crystal & symmetry & case & functional & relaxation volume change ΔV$_{rel}$ on pairing [Å3] & maximum displacement d$_{max}$ of the host atoms [Å] & partial charge on manganese from Bader analysis [e] & shortest Mn-Cu interatomic distance [Å] & off-centre shift of manganese relative to its lattice site [Å] & partial charge on silicon from Bader analysis [e] \\
\hline
copper (Cu) & Fm$\bar{3}$m, #225 & Mn-Si pair (Mn on Cu's site and Si on Cu's site), 108-site supercell, 3.59 Å apart, on lattice sites 3.57 Å apart, sharing 4 host neighbours & DFT-r2SCAN & -0.2 & 0.04 & 0.72 & 2.55 & 0.02 & 0.11 \\